Computed values

When the point defect Zn_Al in fluorite-type Al2Cu (sublattice concentration 1/16) is calculated with SCAN (remark: doubtful: it includes the strain energy of another functional's geometry), the ΔE_sub is 0.53 eV.
We ran RPBE on a (100)-oriented surface of LiBGeO4 (I-4, #82) (slab thickness = 6.8 Å) and found that its E_vac − E_VBM is 6.96 eV.
When a neutral Hf vacancy in HfO2 (P42/nmc) (under +3% of biaxial strain in the (001) plane, 24-atom cell, O-rich) is calculated with SevenNet-l3i5+D3(BJ) (machine-learned potential), the ΔE_f is 5.73 eV.
We ran GGA-PBEsol on the point defect Se_Sb in rock-salt yttrium antimonide (sublattice concentration 1/16) and found that its lattice constant a is 6.098 Å, its mean distance between the dopant and its 6 nearest neighbours is 3.013 Å and its change in average atomic volume is -1.093 %.
We ran SevenNet-0+D3(BJ) (machine-learned potential) on the neutral point defect V_Sn in ordered Sn0.5Si0.5O2 (Cmmm, #65) (+1.5% biaxial strain in the (001) plane ({001} in the parent tetragonal cell), 24-atom supercell, referenced to the pure elements) and found that its ΔE_f is 8.74 eV.
We ran GGA-PBEsol on a (010)-oriented surface of ScMnNi2P2 (Pmc21, #26) (slab thickness = 13.7 Å) and found that its total magnetic moment per atom is 0.49 μB per atom.
We ran GGA-PBE on the point defect Sn_Al in 2H-aluminum nitride (sublattice concentration 1/24) (remark: doubtful: it includes the strain energy of another functional's geometry) and found that its ΔE_sub is 5.53 eV.
We ran r²SCAN on a (111)-oriented surface of L12 scandium trialuminide (slab thickness = 9.4 Å) (remark: doubtful: it includes the strain energy of another functional's geometry) and found that its surface energy γ is 1.35 J/m2.
We ran GGA-PBE on a (001)-oriented surface of β-nickel hydride (slab thickness = 5.5 Å) and found that its E_vac − E_F is 4.59 eV.
We ran GGA-PBEsol on a (11-20)-oriented surface of zinc germanium nitride (ZnGeN2) (R3m, #160) (slab thickness = 6.4 Å) and found that its surface energy γ is 1.30 J/m2.
We ran r²SCAN on a (010)-oriented surface of ordered W0.5Mo0.5 (Cmmm, #65) (slab thickness = 18.0 Å) and found that its E_vac − E_F is 4.66 eV.
When the neutral point defect N_i in ordered Ge0.5Si2.5N4 (I-4, #82) (supercell size: 28 atoms, reference: pure elements) is calculated with PBE+D3 (remark: doubtful: it includes the strain energy of another functional's geometry), the ΔE_f is 4.20 eV.
We ran PET-OMat-S (machine-learned potential) on LiSi2N3 (Cmc21) and found that its volume is 9.9 Å3/atom.
We ran rev-vdW-DF2 on a (100)-oriented surface of Ta2Se (P4/nmm, #129) (slab thickness = 5.0 Å) (remark: doubtful: it includes the strain energy of another functional's geometry) and found that its surface energy γ is 1.93 J/m2.
When a (0001)-oriented surface of InGaO3 (R-3, #148) (slab thickness = 4.7 Å) is calculated with PBE+D3, the computed direct band gap is 1.558 eV. When bulk InGaO3 (β-Ga2O3 type, C2/m) is measured, the band gap is 3.3 eV (approximate).
When In5AlGa2Te8 (C2, #5) is calculated with r²SCAN, the mean Ga–neighbor distance (4 nearest neighbors) is 2.668 Å and the mean Al–neighbor distance (4 nearest neighbors) is 2.981 Å.